Crystal, Symmetry, Functional, Result
YPt4Zn8, I4/mmm, DFT (r2SCAN), D(E_F) with spin-orbit interaction 0.38 per eV per atom; E_coh (SOC) 3.36 eV per atom
Heusler LiPd2Ge, Fm-3m, DFT (r2SCAN), minimum Li–Pd interatomic distance 2.61 angstrom; minimum Pd–Ge interatomic distance 2.61 angstrom
Y6SbP2S3, C2/m, DFT (r2SCAN), B_0 85 GPa
SrAgTeBr, R-3m, hybrid DFT (HSE06), "calculated smallest direct gap 2.50 eV; calculated band gap including spin-orbit coupling 2.27 eV; calculated direct gap E_g,dir with spin-orbit coupling included 2.27 eV"
scandium(III) selenide, C2/m, DFT (r2SCAN), hydrostatic pressure coefficient of the energy gap -67.2 meV/GPa; calculated volume deformation potential of the band gap a_V 3.52 eV; calculated logarithmic volume derivative of the minimum direct bandgap 1.16 eV; bulk modulus −V(∂P/∂V) 52.3 GPa
W2FeNi6, C2/m, DFT (r2SCAN), unscreened plasma frequency 2.29 eV; Fermi velocity v_F (rms) 1.63 ×10⁵ m/s; interconnect figure of merit ρλ 17.0 ×10⁻¹⁶ Ω m²; lowest plasma frequency ω_p 1.99 eV; maximum plasma energy ħω_p 2.57 eV; electrical resistivity times electron mean free path (ρ·λ) for transport along the best axis 13.4 ×10⁻¹⁶ Ω m²
SrNiAuP, P4/nmm, DFT (r2SCAN), Sr 4d partial density of states at the Fermi level per eV per Sr atom 0.32; Ni 3d partial density of states at the Fermi level per eV per Ni atom 0.80; Au 5d partial density of states at the Fermi level per eV per Au atom 0.043; P 3p partial density of states at the Fermi level per eV per P atom 0.48
CuCdSnO4, Imma, DFT (r2SCAN), calculated smallest direct gap 0.99 eV; calculated band gap including spin-orbit coupling 0.98 eV
Na4Sn3S8, C2/c, DFT (r2SCAN), m_e* (DOS) 0.37 m_e; N_c at 300 K 5.7e+18 cm^-3; E_CB2 − E_CB1 0.24 eV; hole effective mass m_p* 6.2 m_e; m_h* (DOS) 8.2 m_e; valence band effective density of states N_v at 300 K 5.9e+20 cm^-3
CsRbTc2O8, R-3m, DFT (r2SCAN), ⟨V_Bader⟩(Cs) 36.8 Å³; ⟨V_Bader⟩(Rb) 24.9 Å³; ⟨V_Bader⟩(Tc) 11.2 Å³; ⟨V_Bader⟩(O) 19.1 Å³
La5FePb3, P63/mcm, DFT (r2SCAN), mean atomic volume 32.5 Å³/atom
KCe2Cl6, C2/c, r2SCAN+U, formation enthalpy -2.55 eV per atom
Tl3Cr2UTe6, C2/m, r2SCAN+rVV10, electric field gradient (EFG) V_zz at chromium nuclei -0.46 ×10²¹ V/m²; asymmetry parameter η of the Cr EFG tensor 0.16; size of the Cr NMR quadrupolar coupling C_Q 1.65 MHz; highest NQR transition frequency for Cr 0.829 MHz
hafnium pyrophosphate, P21/c, DFT (r2SCAN), hole effective mass at 4° from the a axis 2.2 m_e; hole effective mass at 4° from the normal to the ab plane 6.1 m_e; hole effective mass along the b axis 13 m_e
Cs2CdCr4O14·2H2O, P-1, r2SCAN shifted to the HSE06 gap, refractive index at 589 nm in a direction 39° from the a axis 1.88; n(589 nm) at 19° from c 1.95; n(589 nm) at 27° from the b axis 1.99
NaPaGeO5, C2/c, DFT (r2SCAN), m_e* (DOS) 29 m_e; N_c at 300 K 3.8e+21 cm^-3; E_CB2 − E_CB1 0.00 eV; hole effective mass m_p* 2.3 m_e; m_h* (DOS) 3.5 m_e; valence band effective density of states N_v at 300 K 1.6e+20 cm^-3